DFT results

Task: estimate the r²SCAN+rVV10 result for the reaction O-H* + HfCl4 → O-HfCl3* + HCl at a full inhibitor layer of butylphosphonic acid (bound by BuPO3H2 + OH* → PC4H10O3* + H2O; 3.4 per nm²) on amorphous SiO2 with 4.1 OH per nm² (1.45 nm² cell) (remark: an unconfirmed saddle; one patch of a glass that a learned potential made; the slab has a lower form).
Answer: Bader charge of the reacting O atom at the transition state -1.53 e, Bader charge of the reacting H atom at the transition state 0.46 e, Bader charge of the reacting Hf atom at the transition state 2.56 e and Bader charge of the reacting Cl atom at the transition state -0.45 e